Task: estimate the GGA-PBE result for CrMo<sub>7</sub>N<sub>8</sub> in Cm, monoclinic ((001)-plane biaxial strain: -1%).
Answer: near-Fermi-level density of states (DOS, window half-width ≈ 0.4 eV) 0.450 states/eV per atom, strain energy 3.354 meV/atom and mean in-plane normal stress in the tension-positive convention -5.510 GPa

Task: estimate the GGA-PBEsol result for fcc Ni (spin-unpolarized) (remark: doubtful: the average over energy may be far from the value at the Fermi level itself, and can even change the other way).
Answer: near-Fermi-level density of states (DOS, window half-width ≈ 0.4 eV) 2.186 states/eV per atom

Q: What does GGA-PBEsol give for Ga<sub>6</sub>N<sub>3</sub>P<sub>2</sub>As in P3m1, trigonal?
A: The near-Fermi-level density of states (DOS, window half-width ≈ 0.4 eV) is 0.082 states/eV per atom.

Q: What does r²SCAN give for antiperovskite GaFe<sub>3</sub>C (spin-unpolarized) (remark: doubtful)?
A: The near-Fermi-level density of states (DOS, window half-width ≈ 0.4 eV) is 1.040 states/eV per atom.

Q: What does r²SCAN give for PtRu<sub>5</sub> in Pmmn, orthorhombic?
A: The near-Fermi-level density of states (DOS, window half-width ≈ 0.4 eV) is 0.922 states/eV per atom.

Q: What does GGA-PBE give for HgY<sub>2</sub>P<sub>2</sub>Br<sub>2</sub> in R3m, rhombohedral (remark: doubtful)?
A: The near-Fermi-level density of states (DOS, window half-width ≈ 0.4 eV) is 0.156 states/eV per atom.

Task: estimate the r²SCAN result for ordered Ta<sub>0.125</sub>Nb<sub>0.875</sub>N in Pmm2, orthorhombic.
Answer: near-Fermi-level density of states (DOS, window half-width ≈ 0.4 eV) 0.175 states/eV per atom

Q: What does vdW-DF-C09 give for AuAgTi<sub>6</sub> in I4/mmm, tetragonal?
A: The near-Fermi-level density of states (DOS, window half-width ≈ 0.4 eV) is 1.558 states/eV per atom and the largest local spin magnetic moment μ<sub>spin</sub> is 0.001 Bohr magnetons.

Task: estimate the GGA-PBE result for ordered NbAs<sub>0.5</sub>P<sub>0.5</sub> in Imm2, orthorhombic (ε_[001] = -1%, uniaxial).
Answer: near-Fermi-level density of states (DOS, window half-width ≈ 0.4 eV) 0.280 states/eV per atom, strain energy 1.012 meV/atom and applied uniaxial stress (σ > 0 for tension) -1.806 GPa

Q: What does GGA-PBE give for WS3 in P6/mmm?
A: The near-Fermi-level density of states (DOS, window half-width ≈ 0.4 eV) is 0.558 states/eV per atom, the G<sub>H</sub> is 39.36 GPa, the E<sub>Hill</sub> is 99.99 GPa, the c<sub>11</sub> is 151.7 GPa, the c<sub>12</sub> is 36.00 GPa and the c<sub>13</sub> is 19.33 GPa.

Q: What does AM05 give for FeCu<sub>2</sub>Se<sub>3</sub> in P-6m2, hexagonal (remark: not the ground state)?
A: The near-Fermi-level density of states (DOS, window half-width ≈ 0.4 eV) is 0.735 states/eV per atom, the spin polarization near E<sub>F</sub> is -59.43 % and the largest local spin magnetic moment μ<sub>spin</sub> is 3.138 Bohr magnetons.

Task: estimate the PBE+D3(BJ) result for MoWSe<sub>2</sub>Te<sub>2</sub> in P2<sub>1</sub>/m, monoclinic.
Answer: near-Fermi-level density of states (DOS, window half-width ≈ 0.4 eV) 0.321 states/eV per atom

Q: What does GGA-PBEsol give for Ge<sub>6</sub>Si<sub>5</sub>C in P3m1, trigonal ((11-20)-plane biaxial strain: -1.6%)?
A: The near-Fermi-level density of states (DOS, window half-width ≈ 0.4 eV) is 0.095 states/eV per atom, the strain energy is 6.254 meV/atom and the mean in-plane normal stress in the tension-positive convention is -3.189 GPa.

Task: estimate the DFT-LDA result for ZrTe2 in Cmce.
Answer: near-Fermi-level density of states (DOS, window half-width ≈ 0.4 eV) 0.338 states/eV per atom

Q: What does GFN1-xTB (tight binding) give for FeTi<sub>4</sub>S<sub>8</sub> in C2/m, monoclinic (at 5 GPa) (remark: doubtful: it relaxed to a cell whose proportions differ from the given one's by over 8%)?
A: The near-Fermi-level density of states (DOS, window half-width ≈ 0.4 eV) is 1.697 states/eV per atom.

Task: estimate the GGA-PBEsol result for Rh<sub>3</sub>Ir<sub>3</sub>HfAs<sub>4</sub> in Amm2, orthorhombic (+2% biaxial strain in (100), no Poisson relaxation).
Answer: near-Fermi-level density of states (DOS, window half-width ≈ 0.4 eV) 0.534 states/eV per atom

Task: estimate the GGA-PBE result for MoB<sub>2</sub> in P6<sub>3</sub>/mmc, hexagonal.
Answer: near-Fermi-level density of states (DOS, window half-width ≈ 0.4 eV) 0.286 states/eV per atom

Q: What does r²SCAN give for Sn<sub>5</sub>Li<sub>13</sub> in P-3m1, trigonal (+1.6% strain along the [1-100] axis, no transverse cell relaxation)?
A: The near-Fermi-level density of states (DOS, window half-width ≈ 0.4 eV) is 0.179 states/eV per atom, the strain energy is 1.127 meV/atom and the applied uniaxial stress (σ > 0 for tension) is 1.226 GPa.

Q: What does GGA-PBE give for Ir<sub>2</sub>Co<sub>3</sub>Si<sub>10</sub> in R-3m, rhombohedral ((010)-plane biaxial strain: -1.6%)?
A: The near-Fermi-level density of states (DOS, window half-width ≈ 0.4 eV) is 0.331 states/eV per atom.

Q: What does rev-vdW-DF2 give for ordered SnTe<sub>1.5</sub>S<sub>0.5</sub> in Cm, monoclinic ((010)-plane biaxial strain: +1.5%)?
A: The near-Fermi-level density of states (DOS, window half-width ≈ 0.4 eV) is 0.531 states/eV per atom, the strain energy is 2.092 meV/atom and the mean in-plane normal stress in the tension-positive convention is 0.657 GPa.

Task: estimate the GGA-PBE result for TiZr<sub>2</sub>Hf<sub>3</sub>N<sub>6</sub> in Cm, monoclinic (ε_[100] = -0.5%, uniaxial).
Answer: near-Fermi-level density of states (DOS, window half-width ≈ 0.4 eV) 0.351 states/eV per atom, strain energy 0.460 meV/atom and applied uniaxial stress (σ > 0 for tension) -2.285 GPa

Task: estimate the GGA-PBE result for MoW<sub>2</sub>VS<sub>8</sub> in P3m1, trigonal (at 0.5 GPa).
Answer: near-Fermi-level density of states (DOS, window half-width ≈ 0.4 eV) 0.153 states/eV per atom, spin polarization near E<sub>F</sub> -21.55 % and largest local spin magnetic moment μ<sub>spin</sub> 0.844 Bohr magnetons

Q: What does GGA-PBE give for Sn<sub>6</sub>Cu<sub>5</sub>Co in P-3m1, trigonal?
A: The near-Fermi-level density of states (DOS, window half-width ≈ 0.4 eV) is 0.458 states/eV per atom.

Q: What does GGA-PBEsol give for Sn<sub>7</sub>Si<sub>5</sub> in P3m1, trigonal ((0001)-plane biaxial strain: -2%)?
A: The near-Fermi-level density of states (DOS, window half-width ≈ 0.4 eV) is 0.160 states/eV per atom and the mean in-plane normal stress in the tension-positive convention is -2.220 GPa.